First-principles data

According to r²SCAN, a (1-10)-oriented ordered TlMg6Zn6Te6.5Se6.5 surface (P1, #1) has a surface energy of 0.5 J/m2. At the r²SCAN level, 4H-Au (P6_3/mmc, #194) shows a bulk modulus of 154 GPa. As measured, Au (Fm-3m) has a bulk modulus of 165 GPa. At the r²SCAN+rVV10 level, TaMoAs (P4/nmm) shows a net magnetic moment of 0.0 μB/atom. At the r²SCAN+rVV10 level, PdAlF7 (P21/c) shows a shear modulus of 31 GPa and a Young's modulus of 74 GPa. At the r²SCAN+rVV10 level, Na2LiCuMg2Te4 (C2/m, #12) shows a net magnetic moment of 0.0 μB/atom. At the r²SCAN+rVV10 level, NaTaSeS (P63mc) shows a shear modulus of 55 GPa and a Young's modulus of 134 GPa. At the r²SCAN level, Ba4NiPt3Si4 (R3) shows a formation energy of -0.9 eV/atom. According to r²SCAN+rVV10, SrPb4Bi5Cu5O10Se5 (P4/n, #85) has a net magnetic moment of 0.0 μB/atom. According to r²SCAN, TlBa7V16O40(SeO3)8 (Pm, #6) has a formation energy of -2.3 eV/atom. According to r²SCAN, NaBaTeF (P4/nmm, #129) has a shear modulus of 18 GPa and a Young's modulus of 47 GPa. According to PBEsol, a (011)-oriented ordered Ba1.5Sr0.5Ge surface (P2_1/m, #11) has a surface energy of 0.5 J/m2. According to r²SCAN+rVV10, Ga(SO4)F (C2/c, #15) has a volume of 11 Å³/atom.